Al_Ga-H complex near the a-HfO2/a-InGaZnO4 interface, depth in a-InGaZnO4 = 6.4 Å, relative to interface 1
functional: r²SCAN
remark: one site in one model; not checked against measurements
binding energy (positive if bound) relative to interstitial H 5.8 Å into the amorphous InGaZnO4, Fermi level at the VBM of amorphous InGaZnO4: -0.40 eV
Eb (positive if bound) vs. interstitial H 5.8 Å into amorphous InGaZnO4, EF at mid-gap of amorphous InGaZnO4: -0.40 eV
binding energy of H relative to interstitial H at 5.8 Å into the amorphous InGaZnO4, positive for bound, EF at the a-InGaZnO4 CBM: -0.40 eV